## InS2Y (C2)
r2SCAN+rVV10 results
crystal density: 4.29 g/cm3
E_compound − E_competing phases: 75 meV atom⁻¹
cohesive energy (E_coh): 4.90 eV/atom